According to r²SCAN, ZrCoBi [F-43m] has a frequency of the lowest Γ-point optical mode (negative values denote imaginary frequencies) of 176.8 cm⁻¹.